| compound | case | method | zero point energy (ZPE) [eV] | minimum harmonic frequency ω_min [cm^-1] | highest harmonic frequency [cm^-1] |
|---|---|---|---|---|---|
| gaseous CH2ClBr⁻ | doublet, in loosely held pieces, anion of: bromochloromethane | ωB97X-D3(BJ) | 0.637 | 39 | 3304 |